DFT results

## monoclinic HfO2 [P21/c], interstitial N next to interstitial N, charge 0, C1 symmetry, local vibrational mode: the only one, mainly a stretch of N-N
HSE06 at r2SCAN's lattice results
remark: its lab check passed, but had no case like this
harmonic wavenumber: 2303 cm-1

## H-terminated Si(100)-(2×1) (one H per dimer atom), band of the Si-H stretch of SiH bonded to three Si (one mode per cell) at the reacting site after the step Si-H* + SiMe3Cl → Si-SiMe3* + HCl, 1.2 nm² cell
DFT-PBEsol results
remark: the product may have lower forms
harmonic wavenumber: 2101 cm-1

## 4H-silicon carbide [P6<sub>3</sub>mc, #186], defect pair of hydrogen in an interstitial position and a carbon-on-silicon antisite defect, 4H polytype, charge +1, Cs symmetry, local vibrational mode: the 5th highest of 6, mostly of atoms other than the defect's H and C, in a phonon gap
DFT-r2SCAN results
remark: its lab check passed, but had no case like this
harmonic wavenumber: 659 cm-1

## gaseous H2O2⁺, doublet, cation of: hydrogen peroxide
ωB97X-D3(BJ) results
harmonic wavenumber (mode 1 of 6 in ascending order): 878 cm-1
harmonic wavenumber (mode 2 of 6 in ascending order): 1328 cm-1
harmonic wavenumber (mode 3 of 6 in ascending order): 1336 cm-1
harmonic wavenumber (mode 4 of 6 in ascending order): 1604 cm-1
harmonic wavenumber (mode 5 of 6 in ascending order): 3460 cm-1
harmonic wavenumber (mode 6 of 6 in ascending order): 3482 cm-1

## β-Si3N4(0001) with 6.0 NH2 and 6.0 NH per nm², band of the N-H stretch of NH bonded to two Si (one mode per cell) at the reacting site after the step N-H* + MoCl5 → N-MoCl4* + HCl, 1.5 nm² cell
DFT-PBEsol results
remark: such values missed their lab check in r2SCAN+rVV10; the product may have lower forms
harmonic wavenumber: 3367 cm-1

## gaseous PClBr2, name: dibromochlorophosphine
ωB97X-D3(BJ) results
harmonic wavenumber (mode 1 of 6 in ascending order): 126 cm-1
harmonic wavenumber (mode 2 of 6 in ascending order): 153 cm-1
harmonic wavenumber (mode 3 of 6 in ascending order): 206 cm-1
harmonic wavenumber (mode 4 of 6 in ascending order): 426 cm-1
harmonic wavenumber (mode 5 of 6 in ascending order): 431 cm-1
harmonic wavenumber (mode 6 of 6 in ascending order): 529 cm-1

## zinc(II) oxide, defect pair of an oxygen monovacancy and a nitrogen-on-oxygen substitution, charge -1, Cs symmetry, local vibrational mode: the 3rd highest of 3, mainly a stretch of Zn-N
DFT-r2SCAN results
remark: its lab check passed, but had no case like this; may lie within the host's longitudinal optical band
harmonic wavenumber: 607 cm-1
harmonic wavenumber (¹⁵N in place of ¹⁴N at the defect's N): 592 cm-1

## bare (0001)-oriented Ru, band of the bend of CH bonded to two C and Ru (the 6th highest in wavenumber of 7 such; 2 modes per cell) at the reacting site after the step aniline → NHPh* + H* (aniline dissociates at a bond to H), 1.0 nm² cell
DFT-PBEsol results
remark: such values missed their lab check in r2SCAN+rVV10; the product may have lower forms
harmonic wavenumber (intensity-weighted mean): 839 cm-1